[DFT (r2SCAN)] Ge3Si in P-4m2: bulk modulus = 78 GPa
[r2SCAN+rVV10] Bi4Au4Ba in P42/nmc: free-carrier plasma energy without interband screening = 3.34 eV, minimum Drude plasma frequency over polarization directions = 2.77 eV, lowest plasmon energy = 10.30 eV, plasmonic quality factor −ε1/ε2 at 633 nm = 0.08, solar energy absorption of an opaque layer = 39 %, daylight transmission at 10 nm thickness = 16 %
[hybrid DFT (HSE06)] BiYO2Br2 in P4mm: theoretical smallest direct gap = 3.79 eV, theoretical energy gap including spin-orbit interaction = 3.00 eV, theoretical lowest direct energy gap with spin–orbit effects = 3.31 eV
[DFT (r2SCAN)] Sn2In3Mg4 in P-1: elastic modulus c45 = 0.1 GPa, elastic modulus c46 = -0.3 GPa, elastic modulus c56 = -1.8 GPa
[r2SCAN+rVV10] KSr2YBr8 in P2/m: CBM effective mass = 6.70 m₀
[DFT (r2SCAN)] La2Au2In in P4/mbm: bulk modulus = 72 GPa
[DFT (r2SCAN)] ZnNi3Ca2Si4 in P-4m2: ρλ figure of merit along the worst transport axis = 18.9 ×10⁻¹⁶ Ω m²
[r2SCAN+rVV10] Sn2Ba2Sb2As in C2/m: plasma frequency = 2.24 eV, Fermi velocity vF (rms) = 4.75 ×10⁵ m/s, ρλ = 51.9 ×10⁻¹⁶ Ω m², ωp,min = 1.35 eV, maximum plasma frequency = 2.92 eV, ρλ product along the best axis = 30.3 ×10⁻¹⁶ Ω m²
[DFT (r2SCAN)] SrNiAlSi2 in I-4m2: ρλ figure of merit along the worst transport axis = 28.2 ×10⁻¹⁶ Ω m²
[DFT (r2SCAN)] SnNiTb in Pnma: Ni-site Vzz = -2.16 ×10²¹ V/m², Ni quadrupolar asymmetry parameter ηQ = 0.96, magnitude of CQ(Ni) = 8.44 MHz, highest nuclear quadrupole resonance frequency of nickel = 4.83 MHz, Sn-site Vzz = 9.70 ×10²¹ V/m², Sn quadrupolar asymmetry parameter ηQ = 0.09
[DFT (r2SCAN)] Ni3Sn-type AlLa3: bulk modulus = 39 GPa
[r2SCAN+rVV10] Ti8SrS16 in P-3m1: density of states at the Fermi level = 0.43 per eV per atom